Computed values

Calculations on Zn4SeS2Te in #25 with DFT-HSE06 (remark: doubtful: it includes the strain energy of another functional's geometry) yield a ΔH_mix relative to Zn4Se3Te (Pmm2) and Zn4S3Te (Pmm2) of 6.978 meV atom⁻¹.